DFT results

* monoclinic NbTaAl₂O₈ (P2, No. 3): GGA-PBEsol bulk modulus 216 GPa